Computed values

When InGa5S8 [P2/m] is calculated with DFT (LDA) (remark: doubtful: it includes the strain energy of another functional's geometry), the alloy formation enthalpy from the R-3m parent compounds In3S4 and Ga3S4 is 12.74 meV/atom.